First-principles data

According to PBE0-D3(BJ)/SMD//B3LYP-D4, the breaking of the silicon–silicon bond in SiH$_2$(OH)-Si(SiH$_3$)$_2$GeH$_3$ (a molecular model of SiGe) by the HF$_2$⁻ ion in water (plus 3 explicit H2O, etchant conc. 1 M, proceeding associatively) (remark: this method missed its lab check) has a Gibbs free energy of the first intermediate (adduct) relative to the separated reactants at 25 °C of 35.5 kJ/mol, a ΔG of the second intermediate vs. separated reactants (bond broken, new group bound to the center, 25 °C) of 24.3 kJ/mol and a Gibbs free energy change at 25 °C from the isolated reactants to the third transition state (transfer of hydrogen) of 35.9 kJ/mol. According to ωB97M-V/C-PCM//B3LYP-D4, Si-O bond breaking by F⁻(aq) in SiO$_2$ modeled as a SiF$_3$-OSiH$_3$ cluster (plus 4 explicit H2O, etchant conc. 1 M, proceeding associatively) (remark: this method missed its lab check) has a Gibbs free energy of the first intermediate (adduct) relative to the separated reactants at 25 °C of -31.5 kJ/mol, a ΔG$_{TS2}$ relative to the free reactants (Si-O bond forming, T = 25 °C) of -17.9 kJ/mol, a Gibbs free energy of the second intermediate (adduct) relative to the separated reactants at 25 °C of -34.9 kJ/mol, an Int3 adduct free energy vs. free reactants (25 °C) of 3.8 kJ/mol, a ΔG of adduct intermediate IM4 with respect to the separate reactants at 25 °C of -15.7 kJ/mol and a G(TS5, Si–O cleavage) − G(separated reactants) at 25 °C of -11.4 kJ/mol. According to ωB97M-V/SMD//B3LYP-D4, the aqueous cleavage of the Si-N bond of SiF3-NHSiH3 (a cluster model of silicon nitride) by H3PO4 (3 further explicit waters, etchant at 1 mol/L, associative path) (remark: this method missed its lab check) has a Gibbs free energy of the first intermediate (adduct) relative to the separated reactants at 25 °C of 11.0 kJ/mol. According to ωB97M-V/C-PCM//B3LYP-D4, acid hydrolysis of the Si–O bond in the SiO$_2$ cluster model Si(OSiH$_3$)$_2$F-OSiH$_3$ by aqueous H$_3$O⁺ (plus 3 explicit H2O, etchant conc. 1 M, proceeding associatively) (remark: this method missed its lab check; probably too high, as the hydronium must stay beside the bond) has a Gibbs free energy of the first intermediate (adduct) relative to the separated reactants at 25 °C of 85.9 kJ/mol, a free energy of the second transition state (2 hydrogen transfers) with respect to the isolated reactants at 25 °C of 106.9 kJ/mol, a Gibbs free energy of the second intermediate (adduct) relative to the separated reactants at 25 °C of 90.6 kJ/mol and an Int3 adduct free energy vs. free reactants (25 °C) of 93.1 kJ/mol. At the PBE0-D3(BJ)/SMD//B3LYP-D4 level, Si-O bond cleavage in Si(OH)$_2$F-OH by H$_3$PO$_4$ in aqueous solution (plus 3 explicit H2O, etchant conc. 1 M, proceeding associatively) (remark: this method missed its lab check) shows a Gibbs free energy of the first intermediate (adduct) relative to the separated reactants at 25 °C of 18.0 kJ/mol. At the ωB97M-V/SMD//B3LYP-D4 level, the aqueous cleavage of the Mo-O bond of MoO2(OH)-OMoO2OH (a cluster model of MoO3) by H2PO4⁻ (3 further explicit waters, etchant at 1 mol/L, a path on which the metal first binds the new group) (remark: this method missed its lab check; includes the metal's uptake of water; the metal may hold too few waters; forms with a further bridge, which can be much lower, were left out) shows a G(first intermediate) − G(separated reactants) at 25 °C (intermediate with the bond intact and a new non-water group on the metal) of -38.4 kJ/mol, a G$_{rel}$ of the 2nd TS (H transfer, 25 °C, reference: reactants at infinite separation) of -6.7 kJ/mol, a G(INT2) − G(separated reactants) at 25 °C (bond intact, new non-aqua ligand on the metal) of -32.3 kJ/mol and a relative Gibbs energy of TS3 (Mo-O scission, 25 °C, separated reactants = 0) of -8.4 kJ/mol. At the ωB97M-V/SMD//B3LYP-D4 level, the reaction of SiF$_3$-PH$_2$ (a cluster model of phosphorus-doped silicon) with water in aqueous solution that cleaves the Si-P bond (microsolvated by 3 additional waters, in pure water, associative channel) (remark: this method missed its lab check) shows a Gibbs free energy of the first intermediate (adduct) relative to the separated reactants at 25 °C of 15.0 kJ/mol, a Gibbs free energy of the second intermediate (adduct) relative to the separated reactants at 25 °C of 15.9 kJ/mol, a ΔG‡ of TS3 (step with 2 H transfers) with respect to the separated reactants at 25 °C of 48.6 kJ/mol, an Int3 adduct free energy vs. free reactants (25 °C) of 7.2 kJ/mol, a ΔG of adduct intermediate IM4 with respect to the separate reactants at 25 °C of -31.2 kJ/mol and a Gibbs energy of TS-5 relative to the free reactants, Si-P breaks and H transfer, at 25 °C of -23.8 kJ/mol. According to PBE0-D3(BJ)/SMD//B3LYP-D4, the scission of the P-O bond of PO(OH)$_2$-OPO(OH)$_2$ (model cluster for phosphosilicate glass) by HF in the presence of H$_3$O⁺, in aqueous solution (microsolvated by 3 additional H2O, c(preassociated etchant) = 1 mol/L, associative path) (remark: this method missed its lab check) has a Gibbs free energy of the first intermediate (adduct) relative to the separated reactants at 25 °C of 34.3 kJ/mol.